compound, space group, functional, result, measured
trigonal Cr₃TcRu₅Ge₃, No. 156, DFT-PBEsol, density 10.34 g/cm³; states at Fermi level 0.62 per eV per atom, -
tetragonal RaWS₄, No. 82, r2SCAN+rVV10, density 5.58 g/cm³; energy above competing phases 16 meV/atom; cohesive energy 4.97 eV/atom, -
beta-Li3PO4, Pmn21, DFT-r2SCAN, density 2.51 g/cm³; energy above competing phases -151 meV/atom; cohesive energy 5.02 eV/atom, "density = 2.46 g/cm³ (lithiophosphate, measured specific gravity)"
monoclinic BePdF₄, No. 15, DFT-r2SCAN, density 4.09 g/cm³; energy above competing phases 72 meV/atom; cohesive energy 4.29 eV/atom, -
monoclinic MgWO₄·H₂O, No. 15, DFT-r2SCAN, density 4.44 g/cm³; energy above competing phases 34 meV/atom; cohesive energy 5.26 eV/atom, -
LaRh4In4, P4/nmm, DFT-r2SCAN, density 9.54 g/cm³; energy above competing phases 26 meV/atom; cohesive energy 4.52 eV/atom; states at Fermi level 0.37 per eV per atom, -
monoclinic Cu₂Al₄Te₇, No. 5, DFT-r2SCAN, density 4.93 g/cm³; energy above competing phases 1 meV/atom; cohesive energy 3.40 eV/atom, -
LaThPbSb, Pmm2, DFT-PBEsol, density 8.79 g/cm³; states at Fermi level 0.28 per eV per atom, -